## ordered MoSe1.5Te0.5 in #156, In_Mo defect (next to 3 Se and 3 Te), 1 in 8
r2SCAN+D3(BJ) results
unit-cell parameter a: 3.393 Å
c: 13.34 Å
⟨d⟩ from the doped site to its 6 NNs: 2.802 Å
change in average atomic volume: 2.596 %

## FeCoB in Ima2, neutral Fe vacancy, under +1.5% of biaxial strain in the (001) plane ({100} on the underlying tetragonal axes), 24-atom cell, from the pure elements
PBEsol results
defect formation enthalpy ΔHf: 2.30 eV

## ScYN2 in P4/mmm, (110) surface, 9.5 Å film
SevenNet-l3i5 (machine-learned potential) results
surface formation energy: 0.83 J/m²

## L12 TiCo3 in #221, (111) surface plane, 6.1 Å film
PBEsol results
average distance from each atom to its closest neighbor: 2.475 Å
slab thickness between the outermost nuclei: 4.057 Å
minimum atomic pair distance r_min: 2.470 Å

## VCo3 in #139, (100) surface plane, 5.2 Å film
LDA results
remark: doubtful: it includes the strain energy of another functional's geometry
surface formation energy: 3.87 J/m²

## LaY2LuO6 in #156, (11-20) surface plane, 5.5 Å film
PBEsol results
average distance from each atom to its closest neighbor: 2.167 Å
slab thickness between the outermost nuclei: 4.460 Å
minimum atomic pair distance r_min: 2.045 Å

## NbSeTe in #186
SCAN results
near-Fermi-level density of states (DOS, window half-width ≈ 0.2 eV): 0.944 states/eV per atom

## ordered NbAs0.5P0.5 in #8
PBE results
mean atomic volume: 16.8 Å³/atom

## Al2AsP in Pmc21, (010) surface, 6.8 Å film
PBE+D3(BJ) results
remark: doubtful: it includes the strain energy of another functional's geometry
surface formation energy: 0.90 J/m²

## Fe3Ni2 in #71, (001) surface plane, 13.3 Å film
PBE results
surface formation energy: 2.19 J/m²

## SiSeS in Ima2
PET-OMAD-S+D3(BJ) (machine-learned potential) results
mixing enthalpy with respect to Ibam SiSe2 and Ibam SiS2: 5.232 meV per atom

## alpha-lithium aluminate in #166, (11-20) surface plane, 5.7 Å film
r²SCAN results
calculated Eg^dir: 4.202 eV

## SnSiGeN4 in #6
PBEsol results
Hill shear modulus: 63.06 GPa
isotropic Young's modulus in the Voigt–Reuss–Hill (VRH) scheme: 164.8 GPa
ω_max(Γ) of the simulation cell: 969.7 cm-1
mixing enthalpy with respect to Pm SnGe2N4 and Pm SnSi2N4: -18.16 meV per atom
Poisson's ratio from the Hill-averaged bulk and shear moduli: 0.307
Vickers hardness (empirical model): 9.523 GPa

## NiPb3P4 in #121, (100) surface plane, 14.8 Å film
PBE results
near-Fermi-level density of states (DOS, window half-width ≈ 0.2 eV): 0.347 states/eV per atom

## tin dioxide in #137, neutral Sn_i defect, 24-atom cell
PBE results
displacement d_max of the most displaced host atom: 0.387 Å

## ZrCo6Si4Ge2 in #156
WC results
mixing enthalpy with respect to P6/mmm ZrCo6Ge6 and P6/mmm ZrCo6Si6: -4.025 meV per atom

## MgFe2O3 in #139
PBE results
magnetization M: 1.33 μB per atom

## ordered In0.25Ga0.75As0.5Sb0.5 in #156, (11-20) surface plane, 10.7 Å film
r²SCAN results
surface formation energy: 0.36 J/m²

## MgCdCl4 in C2/m
PBE+D3(BJ) results
ΔEf: -1.58 eV per atom

## wurtzite silicon carbide, (10-10) surface plane, 13.3 Å film, hydrogen-capped
PET-OMat-S (machine-learned potential) results
surface energy referenced to the bulk and molecular H2: -0.154 J/m²

## ordered Mg0.25Cd0.25Zn0.5O in #6
SevenNet-l3i5 (machine-learned potential) results
incompressibility: 114 GPa

## zirconium germanate in #65, neutral V_Ge defect, 24-atom cell
HSE06@PBE results
calculated widest DOS gap near the Fermi level EF: 2.558 eV
calculated energy gap between occupied and unoccupied states: 1.856 eV
total spin magnetic moment of the cell: 4 μ_B
maximum spin magnetic moment on a single atom: 0.642 μ_B

## B2GaAl2P5 in R3m
LDA results
hole conductivity effective mass (directional harmonic mean): 0.309 mₑ

## ordered Sb2Se0.5Te2.5 in #8, 2D sheet, 2 layers
PBE0@PBE results
calculated Eg^dir: 1.040 eV

## ordered In0.75Al0.125Ga0.125N in #8
PBE results
remark: doubtful: it includes the strain energy of another functional's geometry
ΔEf: 0.03 eV per atom

## ordered Sn0.5Ge0.5O2 in #65
PBEsol results
calculated Eg: 0.97 eV

## Li5Sn2 in R-3m, (0001) surface, 19.8 Å film
PBE results
calculated Eg: 0.00 eV

## ZrNbO4 in #115
PBE results
remark: doubtful
near-Fermi-level density of states (DOS, window half-width ≈ 0.4 eV): 0.502 states/eV per atom

## ordered GeS0.5Te0.5 in #8, (010) surface plane, 8.0 Å film
PBEsol results
EA: 4.11 eV

## Cd3F2Br3Cl in #42
PBEsol results
mean atomic volume: 28.8 Å³/atom

## PtSn4-type IrSn4, (001) surface plane, 6.3 Å film
r2SCAN+SOC results
work function Φ: 4.28 eV

## SnGe2S3Se3 in P31m
PBE+D3(BJ) results
incompressibility: 38 GPa